SG4 predicts that the point defect v$_{W}^{0}$ in V$_{11}$W$_{2}$ (space group R$\bar{3}$m) (calculated in a cell of 52 atoms) has a density of states within about 0.4 eV of the Fermi level of 1.127 states/eV per atom.